Calculated properties

Within GGA-PBEsol, BaCoIrO6 (P312) is found to have a formation energy of -1.40 eV/atom.
Within optPBE-vdW, Ta2Nb2C3 (R3m) is found to have a formation energy of -0.61 eV/atom.
intermetallic Li2CdIn (F-43m) was studied in SevenNet-l3i5 (machine-learned potential), where its formation energy equals -0.30 eV/atom.
Within PET-OMat-S+D3(BJ) (machine-learned potential), NaSbSe2 (R-3m) is found to have a formation energy of -0.67 eV/atom.
Within LDA, the iridium cobalt nickel germanide Ir2Co5NiGe4 (Fmm2) (remark: doubtful: it includes the strain energy of another functional's geometry) is found to have a formation energy of -0.13 eV/atom.
Within rVV10, Y2GeBr2 (R-3m) is found to have a formation energy of -1.63 eV/atom.
ordered Na0.5Li0.5TaS2 (P-3m1) was studied in GGA-PBEsol, where its formation energy equals -1.31 eV/atom.
Within PBEsol+D3(BJ), Cs2NaLiZn2O4 (Cm) (remark: doubtful: it includes the strain energy of another functional's geometry) is found to have a formation energy of -1.48 eV/atom.